DFT results

According to ωB97M-V//ωB97X-D3(BJ), gaseous Sn(nBu)Cl3 (name: butyltrichlorotin) has a Cl 3p share of the extra electron's orbital in the relaxed anion of 36 %, a Sn 5s share of the extra electron's orbital in the relaxed anion of 28 %, a Sn 5p share of the extra electron's orbital in the relaxed anion of 24 %, a C 2p share of the extra electron's orbital in the relaxed anion of 6 % and a root-mean-square radius of the extra electron's orbital in the relaxed anion of 2.3 Å.

According to ωB97M-V//ωB97X-D3(BJ), gaseous GeCl3(NHMe) (name: trichloro(methylamino)germane) has a Cl 3p share of the extra electron's orbital in the relaxed anion of 45 %, a Ge 4s share of the extra electron's orbital in the relaxed anion of 28 %, a Ge 4p share of the extra electron's orbital in the relaxed anion of 19 % and a root-mean-square radius of the extra electron's orbital in the relaxed anion of 2.2 Å.

According to ωB97M-V//ωB97X-D3(BJ), gaseous GePhCl3 (name: trichloro(phenyl)germane) has a Cl 3p share of the extra electron's orbital in the relaxed anion of 40 %, a Ge 4s share of the extra electron's orbital in the relaxed anion of 26 %, a Ge 4p share of the extra electron's orbital in the relaxed anion of 23 %, a C 2p share of the extra electron's orbital in the relaxed anion of 5 % and a root-mean-square radius of the extra electron's orbital in the relaxed anion of 2.2 Å.

According to ωB97M-V//ωB97X-D3(BJ), gaseous BrCl (name: bromine monochloride) has a Cl 3p share of the extra electron's orbital in the relaxed anion of 65 %, a Br 4p share of the extra electron's orbital in the relaxed anion of 32 % and a root-mean-square radius of the extra electron's orbital in the relaxed anion of 1.9 Å.

At the ωB97M-V//ωB97X-D3(BJ) level, gaseous Si(CH2tBu)Cl3 (name: trichloro(neopentyl)silane) shows a Cl 3p share of the extra electron's orbital in the relaxed anion of 34 %, a Si 3p share of the extra electron's orbital in the relaxed anion of 31 %, a Si 3s share of the extra electron's orbital in the relaxed anion of 24 %, a share of the extra electron's orbital in the relaxed anion that lies outside the free atoms' occupied shells of 5 % and a root-mean-square radius of the extra electron's orbital in the relaxed anion of 2.1 Å.

According to ωB97M-V//ωB97X-D3(BJ), gaseous SnCl3(OMe) (name: trichloro(methoxo)tin) has a Cl 3p share of the extra electron's orbital in the relaxed anion of 44 %, a Sn 5s share of the extra electron's orbital in the relaxed anion of 34 %, a Sn 5p share of the extra electron's orbital in the relaxed anion of 13 % and a root-mean-square radius of the extra electron's orbital in the relaxed anion of 2.3 Å.